- Al₃BSb₂As₂ (Amm2, no. 38): DFT-HSE06 (remark: doubtful: it includes the strain energy of another functional's geometry) energy of mixing ΔE_mix (reference states: Al₃BSb₄ and Al₃BAs₄, both in space group Amm2) 44.85 meV/atom